Calculated properties

Crystal; Case; Theory; Highest harmonic wavenumber [cm-1]
aqueous-phase [Co(C2H8N2)3]2+; "octahedral, quartet, ligand bound by 6 amine N; ligand, in any protonation state: ethylenediamine"; B3LYP-D4/C-PCM with no outer waters; 3554
aqueous [In(CH2N5)2(OH)(H2O)3]; "distorted octahedral, singlet, ligand bound by 2 ring N; ligand, in any protonation state: 5-aminotetrazolate"; B3LYP-D4/C-PCM with no outer waters; 3808